Formula & System & Theory & Remark & Result \\
\hline
amorphous SiO2 with 4.1 OH per nm² & band of the bend of OH bonded to Si (mixed with the Si-O stretch of OH bonded to Si; motion of the slab's own bonds; the 2nd highest in wavenumber of 3 such; one mode per cell) at the reacting site before the step O-H* + SiMe3Cl → O-SiMe3* + HCl, 1.5 nm² cell & r2SCAN+rVV10 & such values missed their lab check in r2SCAN+rVV10; one small patch, and a learned potential made the glass & ω_harm 967 cm⁻¹ \\
Si(110)–H surface & band of the Si-H stretch of SiH bonded to Ge and two Si (one mode per cell) at the reacting site before the step H* + H* → H2(g) (at two bonded surface atoms (Ge-H and Ge-H)), in-plane cell area of 1.3 nm² & r2SCAN+rVV10 & - & ω_harm 2151 cm⁻¹; Morse estimate of the anharmonic vibrational wave number 2071 cm⁻¹; harmonic wavenumber with deuterium substituted for hydrogen 1547 cm⁻¹ \\